Sc3Zn3Ga [Imm2] by r2SCAN → D(EF) 0.59 per eV per atom
TaC2H6SeCl5 [Cmc2_1, orthorhombic] by r2SCAN with spin–orbit coupling → r²SCAN bandgap including SOC 2.40 eV
Cu3LaSr2O7 [Pmmm, orthorhombic] by HSE06 → magnitude of the largest Cu magnetic moment within atomic spheres 0.67 μ_B
Hg2CuTlF8 [P-1, triclinic] by r2SCAN → DOS at the Fermi level (SOC included) 0.05 per eV per atom
Mg2CdCl6 [C2/m] by r2SCAN+rVV10 → E_f -1.96 eV/atom
Ni2Ba3P4 [C2/m, monoclinic] by r2SCAN → E_f -0.93 eV/atom
Sn4NiFe [P4/mcc, tetragonal] by r2SCAN → N_3d(EF) of Fe in states/(eV·Fe atom) 0.34, N_3d(EF) of Ni in states/(eV·Ni atom) 0.36, N_5s(EF) of Sn in states/(eV·Sn atom) 0.074, N_5p(EF) of Sn in states/(eV·Sn atom) 0.19
Co12SrB6 [R-3m, rhombohedral] by r2SCAN → site-projected magnetic moment of Sr -0.04 μ_B, site-projected magnetic moment of B -0.08 μ_B
BaLaAgTeS2 [Cmcm] by r2SCAN+rVV10 → energy offset between the first and second valence bands 0.14 eV
Au6Mg12Ba [R-3m, rhombohedral] by r2SCAN → real part of the dielectric function at 633 nm -16, imaginary part of the dielectric function at 633 nm 18
Ba2Cr2OSe2F2 [I4/mmm] by r2SCAN → interband threshold energy Eib 1.85 eV, absorptance averaged over the solar spectrum in the opaque limit 80 %, T_lum (film thickness 10 nm) 73 %, width of the hyperbolic frequency range 0.00 eV, mean imaginary part of the interband dielectric function from 800 to 2500 nm 0.07
InCsBr3 [P-1, triclinic] by r2SCAN+rVV10 → conduction-band effective mass 19° off the ac-plane normal 0.75 m_0, electron effective mass at 8° from [101] 1.3 m_0, electron effective mass m* along a direction tilted 27° from the reciprocal axis a* 7.3 m_0